Calculated properties

## cubic Cu (Fm-3m), (111) cleavage through a layer of substitutional Re on Cu sites, 1 Re per 4 primitive in-plane unit cells (planar density 4.52 × 10¹⁴ cm⁻²), electrically neutral cell, fracture plane between layers initially 2.06 Å apart
r²SCAN results
unrelaxed separation energy at an opening displacement of 0.25 Å: 0.324 J m⁻²
unrelaxed separation energy at an opening displacement of 0.45 Å: 0.797 J m⁻²
unrelaxed separation energy at an opening displacement of 0.65 Å: 1.291 J m⁻²
unrelaxed separation energy at an opening displacement of 0.9 Å: 1.838 J m⁻²
unrelaxed separation energy at an opening displacement of 1.4 Å: 2.601 J m⁻²
unrelaxed separation energy at an opening displacement of 2.2 Å: 3.166 J m⁻²

## amorphous Al₂O₃ surface bearing 7.2 OH groups per nm², GaCl3 adsorbed on a full inhibitor layer of (dimethylamino)trimethylsilane (bound by SiMe3(NMe2) + H* → SiC3H9* + C2H7N; 2.7 per nm²), less one molecule per cell,, supercell area of 1.11 nm²
r2SCAN+rVV10 results
remark: not checked against measurements; one patch of a glass that a learned potential made; the slab has a lower form
molecular ΔE_ads (negative for binding): -2.19 eV

## cubic diamond (C), chromium interstitial, neutral charge state
GGA-PBEsol results
remark: its small supercell probably lowers the symmetry; from a small supercell, whose images affect the defect strongly; rough, as a distortion around the defect is nearly unstable
stretching constant k(Cr–C) for the nearest C among atoms neighboring Cr or its starting site: 27.9 eV/Å²
spring constant for stretching between chromium and each of the 2nd through 3rd closest carbon atoms adjacent to it or to its initial position: 26.2 eV/Å²
Cr–C stretching force constant for the 4th nearest C among the neighbors of Cr and of its initial site: 24.2 eV/Å²
Cr–C stretching force constant for the 5th nearest C among the neighbors of Cr and of its initial site: 16.1 eV/Å²
Cr–C stretching force constant for the 6th nearest C among the neighbors of Cr and of its initial site: 15.0 eV/Å²
Cr–C stretching force constant for the 7th nearest C among the neighbors of Cr and of its initial site: 13.8 eV/Å²

## BaTiO₃ (perovskite, 8 f.u. cell, 1 Sn in place of Ti), sp. gr. R3m, zero-stress lattice held fixed, one domain at 0 K, pseudocubic a, b, c from shortest to longest
LDA results
remark: the same calculation in r2SCAN+rVV10 missed its lab check; the cell is polar, so this may be a frozen ferroelectric's response
minimum principal static relative permittivity: 42.5
principal static dielectric constant ε2 (ε1 ≤ ε2 ≤ ε3): 70.2
largest principal static dielectric constant: 70.2

## monoclinic AlAu (P2₁/m), monocrystalline with (011) top facet, current flow along [100], zero surface specularity
r2SCAN + a Boltzmann size-effect model results
remark: not checked against measurements; its bulk resistivity comes from a calculation that missed its lab check
295 K resistivity of a square nanowire, 5 nm × 5 nm cross-section: 42.1 μΩ cm
295 K resistivity of a square nanowire, 10 nm × 10 nm cross-section: 30.9 μΩ cm
295 K resistivity of a square nanowire, 20 nm × 20 nm cross-section: 24.8 μΩ cm

## SiHCl₃ on the bare (101) surface of anatase TiO₂, coverage 0.86 per nm², reacted: split into SiHCl2 (on O and Ti) and Cl (on Ti), 1 Si-Cl bond opened
ωB97M-V//r2SCAN+rVV10 results
remark: not checked against measurements; other products may be lower
reactive adsorption energy from the gas (negative if exothermic): -1.81 eV

## amorphous HfO₂ surface bearing 6.7 OH groups per nm², reaction [C2H5O]* + HfI4 → I* + [C2H5O]HfI3 at a full inhibitor layer of ethanol (bound by EtOH + OH* → C2H5O* + H2O; 5.9 per nm²), supercell area of 1.19 nm²
HSE06-D3(BJ)//r2SCAN+rVV10 results
remark: not checked against measurements; one patch of a glass that a learned potential made; other bonds change too
reaction energy between isolated reactants and isolated products: -0.09 eV

## a-Ta₂O₅ (4.7 OH nm⁻²) with coadsorbed MoCl₄* + Cl* from MoCl₅ (one surface O abstracted by Mo in the relaxed structure), reaction MoOCl4* + H2 → MoHOCl3* + HCl, in-plane cell area 1.27 nm², pressure of the gas 10 Pa
transition-state theory on r2SCAN+rVV10 results
remark: not checked against measurements; one patch of a glass that a learned potential made; the precursor's own reaction is doubtful; the reference surface relaxed to a lower form; the slab has a lower form
log10 k_des (k_des in s⁻¹) for the gaseous product at 250 °C: 11.5
log10 of the reactive uptake coefficient at 250 °C: -13.1